Simulation summary

O3≡Si• dangling bond near the SiO2/Si0.75Ge0.25(001) interface, with the Si0.75Ge0.25 pseudomorphically strained to Si, 3.6 Å into the amorphous SiO2 from interface 2, total charge 0, reaction: Si-H + NH3 → Si-NH2 + H2 / HISS (remark: one path at one site in one model; an end point may not be fully relaxed; the reactants have a lower arrangement; not checked against measurements) / E_rel of the initial state (ref. charge-neutral passivated site alone and free NH3): 0.15 eV
interface model 2 of SiO2 on Si(001), Si dangling bond (backed by three Si, a centre of the Pb family) near the interface, 1.2 Å into the Si from interface 2, total charge 0, reaction: Si-H + NH3 → Si-NH2 + H2 / r2SCAN+rVV10 (remark: one path at one site in one model; the bonds that change differ from those named; not checked against measurements) / E_rel of the initial state (ref. charge-neutral passivated site alone and free NH3): -0.27 eV / ΔE_TS relative to a lone neutral passivated DB and NH3 gas: 1.72 eV